Calculated properties

crystal  case  method  remark  ⁶⁷Zn quadrupolar coupling constant C_Q [MHz]
amorphous InGaZnO4 of low density (5.24 g/cm³)  Zn atom (bonded to 3 O and 1 H; to 5 O without the defect; 1.63 Å from the defect) at an O vacancy holding one H (charge -1; as H on metal; the missing O was bonded to 1 In, 1 Ga and 1 Zn; nearest metals Zn at 1.6 Å, Ga at 2.1 Å, In at 2.7 Å, In at 3.6 Å and In at 3.7 Å)  LAK on r²SCAN geometries  such values missed their lab check; a learned potential made the glass; metals trap two of the electrons, and in HSE06 such forms are almost never as stable as charge +1; includes a lasting rearrangement of the glass  -23.5